Rb₃NbTe₄ (space group I4̄2m, tetragonal) by GGA-PBE -> m_e* 1.23 m_0